| compound | symmetry | case | functional | formation energy [eV] |
|---|---|---|---|---|
| hexagonal TaZr2C | P63/mmc | neutral interstitial Ta, relative to the pure elements, supercell of 32 atoms | PET-OMAD-S (machine-learned potential) | 2.20 |